DFT results

crystal, symmetry, method, remark, highest Γ-point phonon frequency [cm^-1]
tetragonal AlPt2Hf2Sb, I-42d, MACE-MPA-0+D3(BJ) (machine-learned potential), without LO-TO splitting, 289
rhombohedral Ag4Au, R-3m, PET-OMAD-S (machine-learned potential), without LO-TO splitting, 172
cubic AlCuAuMn, F-43m, PBEsol, without LO-TO splitting, 252
Rb2GeBr2I2, I4/mmm, PET-OMat-S+D3(BJ) (machine-learned potential), without LO-TO splitting, 95
hexagonal SnZr4C2Se, P-6m2, PET-MAD-S 1.6 (machine-learned potential), without LO-TO splitting, 538
CsTaSBr4, C2, PET-MAD-S 1.6 (machine-learned potential), without LO-TO splitting, 474
orthorhombic CuFrO, Cmcm, PET-MAD-S 1.6 (machine-learned potential), without LO-TO splitting, 617
monoclinic BiCuBaSe3, P2_1/m, PBEsol, without LO-TO splitting, 183